Computed values

- Ge, Se_{Ge}, lowest-energy configuration for each charge state: r²SCAN diagonal component of the isotropic elastic dipole tensor, P11 = P22 = P33 (charge state +1, EF at VBM, positive for lattice expansion) 5.3 eV